Computed values

* Ba3Tm4O9 (space group R32): r²SCAN energy of formation -3.56 eV/atom
* WFeB (space group Pnma), (102) surface plane: r²SCAN surface energy 3.23 J/m2
* FeAl2S4 (space group P-3m1): r²SCAN+rVV10 net moment 0.00 μB/atom
* MoPd2 (space group Immm): G₀W₀@r²SCAN lifetime of electrons at 2 eV by G0W0 4.0 fs, inelastic mean free path of electrons at 2 eV by G0W0 2.2 nm, inelastic mean free path of electrons at 5 eV by G0W0 1.6 nm, lifetime of holes at 2 eV by G0W0 8.4 fs, inelastic mean free path of holes at 2 eV by G0W0 2.3 nm
* Mn3WO6 (space group R-3): r²SCAN free path beyond which half of the heat is carried at 300 K by the Boltzmann equation in r2SCAN 15.7 nm, share of the heat-carrying phonons' scattering that is by four-phonon collisions at 300 K by the Boltzmann equation in r2SCAN 11.5 %
* Nb3WSe2S6 (space group Imm2): r²SCAN contrast of the reflectance between polarisations at 633 nm 8 points
* LaTa2Ir2 (space group I4/mmm): Ziman's formula (on r²SCAN's electron-phonon coupling, with PBEsol's spin-orbit correction) rise of the phonon-limited resistivity with temperature at 300 K in r2SCAN, with any correction for spin-orbit coupling 0.350 % per K
* NaHf3Te6 (space group P-3m1): optB86b-vdW energy of formation -0.84 eV/atom
* LiFeGe2O6 (space group C2/c): r²SCAN+U, with HSE06's ε∞ highest vibration at Γ, with the longitudinal shift 909 cm⁻¹
* LiErO2 (space group P21/c): r²SCAN density 6.87 g/cm³, energy above competing phases 13 meV/atom
* Sm2Ti2O7 (space group Fd-3m): r²SCAN, of the electrons alone, at long wavelengths birefringence 0.000, refractive index 2.344
* In3AlO6 (space group R3): HSE06 calculated band gap 3.39 eV